Q: What does PBEsol on rescaled r²SCAN geometries give for the Ag-O pair (Ag on Cu's site and interstitial O) in Cu (Fm-3m) (108-site supercell) (remark: not checked against measurements; only an order of magnitude, with no vibrational entropy)?
A: The log₁₀ K_pair at 100 °C (dilute-limit equilibrium ratio of pair concentration to the product of isolated-solute concentrations, all per host atom) is 2.5 and the log₁₀ K_pair at 400 °C (dilute-limit equilibrium ratio of pair concentration to the product of isolated-solute concentrations, all per host atom) is 1.9.

Task: estimate the PBEsol on rescaled r²SCAN geometries result for the O-P pair (interstitial O and P on Al's site) in Al (Fm-3m) (108-site supercell) (remark: not checked against measurements; takes r2SCAN's k-mesh correction, which is too large for this functional; only an order of magnitude, with no vibrational entropy).
Answer: log₁₀ K_pair at 100 °C (dilute-limit equilibrium ratio of pair concentration to the product of isolated-solute concentrations, all per host atom) 2.4 and log₁₀ K_pair at 400 °C (dilute-limit equilibrium ratio of pair concentration to the product of isolated-solute concentrations, all per host atom) 1.9

Q: What does r2SCAN give for the Ti_Ir-N_i pair in Ir (Fm-3m, no. 225) (108-site supercell) (remark: not checked against measurements; only an order of magnitude, with no vibrational entropy)?
A: The log₁₀ K_pair at 100 °C (dilute-limit equilibrium ratio of pair concentration to the product of isolated-solute concentrations, all per host atom) is 5.3 and the log₁₀ K_pair at 400 °C (dilute-limit equilibrium ratio of pair concentration to the product of isolated-solute concentrations, all per host atom) is 3.2.